crystal, symmetry, system, functional, remark, result
4H-SiC, -, "substitutional Sc impurity at the Si site neighboring a substitutional As impurity at the Si site (ScSi–AsSi), 4H polytype, charge +1, spin 1/2, on the hexagonal site of Si and the quasi-cubic site of Si, about Cs symmetry, nucleus: Sc with 5 C at 2.09 to 2.89 Å, part of the defect, 2.16 Å from the atom with the most spin", r²SCAN on HSE06 geometries, -, net spin on the atom (in its Voronoi cell) 0.101 electrons
HfO2, Pca21, "Sc on Hf's site next to Si on Hf's site, charge 0, spin 1/2, about C1 symmetry, nucleus: Hf with 7 O at 2.05 to 2.37 Å, 3.57 Å from the atom with the most spin", HSE06 hybrid DFT, "a lower, rearranged state exists; the electron may be partly the host's own", net spin on the atom (in its Voronoi cell) -0.001 electrons; net d spin on the atom (in its PAW sphere) -0.001 electrons